First-principles data

[r2SCAN] Ag2 Cu2 La1 Mg1 (No. 164): density of states within about 0.2 eV of the Fermi level = 0.388 states/eV per atom
[WC] Au1 Cu5 (No. 12): density of states within about 0.2 eV of the Fermi level = 0.293 states/eV per atom
[BLYP] Ag1 Au4 Sr1 (No. 216) (remark: doubtful): density of states within about 0.2 eV of the Fermi level = 0.414 states/eV per atom
[EV93] C3 Hf1 Nb1 Ta1 (No. 156), +2.4% equibiaxial strain in (112̄0), other strain components zero: density of states within about 0.2 eV of the Fermi level = 0.293 states/eV per atom
[PBEsol] In2 Pd3 S2 (No. 166): density of states within about 0.2 eV of the Fermi level = 0.427 states/eV per atom, shear modulus (Hill average) = 27.65 GPa, Young's modulus (Hill average) = 74.83 GPa, elastic constant C11 = 115.9 GPa, elastic constant C12 = 70.45 GPa, elastic constant C13 = 60.57 GPa
[mBEEF] Mo1 Ru1 Ta1 V1 (No. 99): density of states within about 0.2 eV of the Fermi level = 0.384 states/eV per atom, mean Fermi velocity = 3.938 10⁵ m/s
[HSE06] Au5 La1 Zn1 (No. 119): density of states within about 0.2 eV of the Fermi level = 0.314 states/eV per atom
[r2SCAN] Co1 Cu1 Ni1 Sn2 (No. 156), same cell size and shape as CoNiCuAl₂: density of states within about 0.2 eV of the Fermi level = 0.417 states/eV per atom
[optB88-vdW] Hf1 N4 Ti2 Zr1 (No. 65): density of states within about 0.2 eV of the Fermi level = 0.437 states/eV per atom
[AM05] Ba1 Ca1 Ge2 Zn2 (No. 164): density of states within about 0.2 eV of the Fermi level = 0.192 states/eV per atom
[r²SCAN+D3(BJ)-ATM+SOC] YRhC2 (Amm2), -2% uniaxial strain along [010]: density of states within about 0.2 eV of the Fermi level = 0.176 states/eV per atom, energy relative to the unstrained cell = 3.694 meV/atom, uniaxial stress, positive in tension = -4.460 GPa
[LDA] Cr1 Cu5 (No. 123), same cell size and shape as CrNi₅: density of states within about 0.2 eV of the Fermi level = 0.492 states/eV per atom
[r2SCAN] Au1 Pd2 Zr1 (No. 139): density of states within about 0.2 eV of the Fermi level = 0.322 states/eV per atom, mean Fermi velocity = 6.041 10⁵ m/s, Drude plasma energy (mean over directions) = 4.550 eV, Drude plasma energy (in the basal plane) = 4.651 eV, Drude plasma energy (along c) = 4.340 eV, resistivity times mean free path, ρλ (mean over directions) = 15.63 10⁻¹⁶ Ω m²
[rVV10] Au2Al (C2/m): density of states within about 0.2 eV of the Fermi level = 0.252 states/eV per atom
[HSE06] Ag1 Bi1 Ge1 (No. 156) (remark: doubtful: the cell's symmetry or starting geometry may have kept it from a lower structure): density of states within about 0.2 eV of the Fermi level = 0.342 states/eV per atom, mean Fermi velocity = 9.461 10⁵ m/s
[HSE06] Si5C (P3m1): density of states within about 0.2 eV of the Fermi level = 0.016 states/eV per atom
[LDA (VWN)] NbIr2Cu (P4/mmm): density of states within about 0.2 eV of the Fermi level = 0.248 states/eV per atom, mean Fermi velocity = 5.062 10⁵ m/s
[r2SCAN] Al3 Sc3 Si2 Zn1 (No. 189): density of states within about 0.2 eV of the Fermi level = 0.482 states/eV per atom
[mBEEF] Hf2 Pt1 V3 (No. 166): density of states within about 0.2 eV of the Fermi level = 0.772 states/eV per atom
[SCAN] In1 La3 S1 (No. 221): density of states within about 0.2 eV of the Fermi level = 0.560 states/eV per atom
[LDA] N1 Zr2 (No. 136): density of states within about 0.2 eV of the Fermi level = 0.542 states/eV per atom
[PBEsol] Al2 Cu1 Mg1 Pt2 Zr3 (No. 38): density of states within about 0.2 eV of the Fermi level = 0.409 states/eV per atom, shear modulus (Hill average) = 64.35 GPa, Young's modulus (Hill average) = 167.7 GPa, Poisson's ratio (Hill average) = 0.303, longitudinal speed of sound in a polycrystal = 5.167 km/s, transverse speed of sound in a polycrystal = 2.747 km/s
[HSE06] Mo1 Si2 Ti3 (No. 42), +2% uniaxial deformation along [010], cell otherwise fixed: density of states within about 0.2 eV of the Fermi level = 0.587 states/eV per atom, energy relative to the unstrained cell = 6.301 meV/atom, uniaxial stress, positive in tension = 6.597 GPa
[WC] ordered Zr₂In₀.₅Ga₀.₅ (No. 97): density of states within about 0.2 eV of the Fermi level = 1.035 states/eV per atom